According to RPBE//rev-vdW-DF2, the reaction CH3C(C)CH* → CH3C(C)C* + H* on Ir(111) (remark: not checked against measurements) has a surface reaction energy ΔE, each adsorbate in its own cell of 0.40 eV.
According to LAK, L12 ScRh₃ (r2SCAN-optimized geometry) has a v_F (Fermi-surface average) of 5.66 ×10⁵ m/s.
According to HSE06-D3(BJ)//r2SCAN+rVV10, the reaction SbH3(g) → SbH2* + H* (dissociative adsorption) at two bonded surface atoms (bare Si and bare Si) on otherwise hydrogen-covered silicon (110) surface (in-plane supercell area 1.25 nm²) (remark: r2SCAN+rVV10 missed its lab check on barriers) has an energy barrier measured from the adsorbed state of 0.16 eV, a transition state energy with respect to the isolated reactants of -0.52 eV and a ΔE‡_rev of 2.40 eV.
According to LAK, NaPd₃H₂ [Cmmm, #65] (relaxed using the r2SCAN functional, c the shortest axis and b the longest) has a ballistic-limit conductance per cross-sectional area, current crossing the (111) plane of 0.557 ×10¹⁵ S/m².
According to r2SCAN-D4//ωB97X-D3(BJ), gaseous AsH2Me (name: methylarsine) (remark: this method's mean absolute error is over its lab check's limit) has a vertical ionisation energy (VIE) of 9.57 eV.
According to PBEsol + defect scattering theory, interstitial Cl (Clᵢ) in OsAl [Pm3̄m, #221] (remark: not checked against measurements; spin-orbit coupling would change it) has a residual resistivity per atomic percent in the dilute limit of 5.01 μΩ cm per at.%.
At the r²SCAN level, the O-site N dopant in amorphous InGaZnO (In/Ga/Zn = 5/1/3) (O site originally coordinated by three In (2.07, 2.23, 2.34 Å) and one Zn (2.15 Å)) (remark: a learned potential made the glass; not checked against measurements, and a related check on crystals missed; a single hole may be bound too weakly; one site in one model; may include the glass's own relaxation; in a larger cell the conduction band may take its electrons) shows a (+/0) donor level below the conduction band of 0.65 eV and a (+/0) donor level above the valence band of 0.53 eV.
According to r²SCAN, hcp-Ru STGB (101̄2)[12̄10] with Mg solute (areal solute density 1/0.69 nm⁻²) (remark: only its sign was checked against measurements) has a Δ(2γ_int) per solute atom in the Rice-Wang model, solute in the as-cleaved position (negative = embrittling) of -0.36 eV and a W_sep(segregated) − W_sep(clean), as-cleaved solute position of -0.08 J/m2.
According to r²SCAN, a Zn atom (bonded to 5 O; 2.77 Å from the defect) at interstitial H (charge +1; as a hydroxyl; nearest metals Ga at 2.4 Å, Zn at 2.5 Å, Zn at 2.7 Å, Zn at 2.8 Å and Ga at 3.0 Å) in amorphous InGaZnO4 (remark: such values missed their lab check; a learned potential made the glass) has a ⁶⁷Zn quadrupolar coupling constant C_Q of -33.7 MHz and an EFG asymmetry parameter η of 0.20.
According to HSE06 on r2SCAN geometries, an O atom (bonded to 3 In and 1 Zn; 2.86 Å from the defect) at interstitial H (charge -1; as a hydroxyl; nearest metals Zn at 2.4 Å, Zn at 2.4 Å, In at 2.6 Å, In at 2.7 Å and In at 2.9 Å) in amorphous mixed oxide of indium, gallium and zinc in the atomic proportions 3:1:2 (remark: such values missed their lab check; a learned potential made the glass; the structure isn't a minimum in HSE06; it may ionize in a larger cell; metals trap two of the electrons, and in HSE06 such forms are almost never as stable as charge +1; includes a lasting rearrangement of the glass) has a nuclear quadrupole coupling constant C_Q of ¹⁷O of -1.30 MHz.
At the r2SCAN ΔSCF on r2SCAN+rVV10 geometries level, a surface O atom (bonded to Si, and to Al of the adsorbate; 0.3 Å below the adsorbate-free surface's top heavy atom) beside the adsorbed product of the step O-AlMe2* + H2O → O-AlMe(OH)* + CH4 (earlier: AlMe3 monomer binds at O-H and loses Me as CH4) on (101)-oriented α-cristobalite SiO₂ with a single-silanol surface concentration of 4.9 × 10¹⁴ cm⁻² (at a coverage of 0.61/nm²) (remark: its lab check passed, but had no case like this; the product may have lower forms) shows an O 1s core ionization energy (relative to the vacuum level of the surface with no adsorbate, calibrated using one experimental peak) of 536.80 eV, an O 1s binding energy shift relative to the substrate peak of -1.18 eV, an initial-state part of BE(O 1s) − BE(substrate O 1s) of -1.14 eV and an O 1s XPS shift due to final-state effects, measured from the substrate's own peak of -0.04 eV.
According to PBEsol, vacancy-compensated Y-doped Pca2₁ ZrO₂, Y on 6.25% of cation sites and vacancies on 1.56% of O sites (Zr₃₀Y₂O₆₃ SQS supercell, one configuration, matched to the polar phase's (001) plane at +2% biaxial strain, own lowest-energy orientation) (remark: not checked against measurements) has an energy relative to the polar orthorhombic Pca2_1 film of -12.9 meV per formula unit.
According to harmonic transition-state theory on r2SCAN+rVV10//rev-vdW-DF2, *CCHCHCHC → *CCHCCHC + *H over Co(0001) (remark: the same calculation in rev-vdW-DF2 missed its lab check on barriers; its magnetic state may differ from rev-vdW-DF2's) has a log₁₀ of the forward rate constant k_f (s⁻¹) at 200 °C of 0.4, a log₁₀ of the forward rate constant k_f (s⁻¹) at 300 °C of 2.6, a log₁₀ of the forward rate constant k_f (s⁻¹) at 400 °C of 4.1 and a log10 of the backward rate constant in site⁻¹ s⁻¹ at 300 °C and unit coverages of 8.2.
At the rev-vdW-DF2 level, CH₃NH* decomposition to CH₃* + NH* on an Si-terminated PtSi(011) slab with axes labelled so that b < a < c (remark: not checked against measurements; the surface itself rearranges) shows a surface reaction energy ΔE, each adsorbate in its own cell of -0.01 eV.
At the PBE0-D3(BJ) on r2SCAN+rVV10 geometries level, the reaction Si-H + CH3OH → Si-OCH3 + H2 of one molecule with one Si-H bond in amorphous SiN:H containing 20 at.% hydrogen (modeled as Si₄₄N₆₂H₂₆) (lowest identified by screening such bonds) (remark: the same calculation in r2SCAN+rVV10 missed its lab check on reaction energies; the glass is a bond-switching model) shows an E_products − E_reactants (free molecule and empty glass as reactants, byproduct removed to the gas phase) of -1.44 eV.
According to binary-encounter-Bethe (BEB) theory on Hartree-Fock orbitals with an ωB97M-V threshold, gaseous YH(vinyl)2 (name: hydridodivinylyttrium) (remark: not checked against measurements; Hartree-Fock's electronic state may differ from DFT's) has a total electron-impact ionization cross section Q_ion(10 eV) of 0.241 Å², a total electron-impact ionization cross section Q_ion(12 eV) of 1.55 Å², a total electron-impact ionization cross section Q_ion(15 eV) of 3.67 Å², a total electron-impact ionization cross section Q_ion(20 eV) of 6.91 Å², a total electron-impact ionization cross section Q_ion(30 eV) of 11.2 Å² and a total electron-impact ionization cross section Q_ion(50 eV) of 14.4 Å².